Simulation summary

In₂CuNaSe₄ (Fmm2) by TASK → strong optical absorption onset E_onset at 10 μm⁻¹ 2.064 eV, reflectance R at λ = 589 nm 22.76 %, refractive index at a wavelength of 589 nm 2.705, imaginary part of the refractive index at 589 nm 0.529, refractive index at a wavelength of 193 nm 2.079, imaginary part of the refractive index at 193 nm 1.246
Li2BaSiO4 (I-42m), +1% biaxial strain in the (100) plane by B3PW91 → strong optical absorption onset E_onset at 10 μm⁻¹ 7.862 eV, reflectance R at λ = 589 nm 6.558 %, refractive index at a wavelength of 589 nm 1.688, imaginary part of the refractive index at 589 nm 0.000, refractive index at a wavelength of 193 nm 1.901, imaginary part of the refractive index at 193 nm 0.000
SnPd₂S₆ (C2/m) by r²SCAN+D3(BJ) → strong optical absorption onset E_onset at 10 μm⁻¹ 1.238 eV, reflectance R at λ = 589 nm 50.21 %, refractive index at a wavelength of 589 nm 4.192, imaginary part of the refractive index at 589 nm 2.592, refractive index at a wavelength of 193 nm 2.016, imaginary part of the refractive index at 193 nm 1.217
carbon disulfide (CS₂) (Cmce), -2.4% isotropic strain within the (001) plane by LDA (remark: doubtful: it relaxed to a cell whose proportions differ from the given one's by over 8%) → strong optical absorption onset E_onset at 10 μm⁻¹ 2.575 eV, reflectance R at λ = 589 nm 27.13 %, refractive index at a wavelength of 589 nm 3.174, imaginary part of the refractive index at 589 nm 0.000, refractive index at a wavelength of 193 nm 1.744, imaginary part of the refractive index at 193 nm 0.245